DFT results

At the MACE-MPA-0 (machine-learned potential) level, TiVRuC [P-3m1] shows an atomic volume of 12 Å3/atom.
At the r2SCAN+rVV10 level, FeSi2 [Fm-3m] (-0.5% biaxial strain in the (111) plane) shows an electronic density of states near the Fermi level (within about 0.2 eV) of 0.835 states/eV per atom, a ⟨v_F⟩ of 4.278 10⁵ m/s, an E_strained − E_unstrained of 0.421 meV/atom and an average of the two in-plane principal stresses (tension taken as positive) of -1.016 GPa.
According to TASK, LaGaSe2 [Pmn21] has a reciprocal of the direction-averaged inverse hole effective mass of 0.387 m₀.
According to r2SCAN, LaGe2 [I41/amd] (at the lattice parameters of LaSi2) (remark: without LO-TO splitting) has a highest Γ-point phonon frequency of 289 cm^-1.